## SnAgPd4, film, in (100) orientation,, ~8 Å thick, indexed on the ordered crystal's axes, outermost Pd replaced by Au
HSE12 results
remark: doubtful
electronic DOS in a window of about ±0.2 eV centered on the Fermi energy: 0.253 states/eV per atom

## Zn5Zr4Ca(101) surface [P4/mmm, no. 123], 9.9 Å thin film
r²SCAN results
electronic DOS in a window of about ±0.2 eV centered on the Fermi energy: 0.837 states/eV per atom

## MgAgCu2 [I4/mmm], (100) surface, 5.8 Å film
r²SCAN results
electronic DOS in a window of about ±0.2 eV centered on the Fermi energy: 0.337 states/eV per atom

## Zn3Mg4(0001) surface [P6_3/m, no. 176], 4.6 Å thin film
optPBE-vdW results
remark: doubtful: the k-mesh, or the interpolation on it, may be too coarse
electronic DOS in a window of about ±0.2 eV centered on the Fermi energy: 0.287 states/eV per atom

## LuCuSi [P63/mmc]
HSE results
electronic DOS in a window of about ±0.2 eV centered on the Fermi energy: 0.253 states/eV per atom

## Zr2NbIn [P4/mmm], (110) surface, 12.4 Å film
GGA-PBEsol results
electronic DOS in a window of about ±0.2 eV centered on the Fermi energy: 1.162 states/eV per atom

## PtFe3, film, in (100) orientation,, ~7 Å thick
r²SCAN results
electronic DOS in a window of about ±0.2 eV centered on the Fermi energy: 0.663 states/eV per atom
spin polarization near EF: -62.21 %
largest local spin magnetic moment μ_spin: 3.415 Bohr magnetons

## Ga2Ag2Mg2Ba(10-11) surface [R-3m, no. 166], 11.6 Å thin film
r2SCAN+SOC results
remark: doubtful
electronic DOS in a window of about ±0.2 eV centered on the Fermi energy: 0.411 states/eV per atom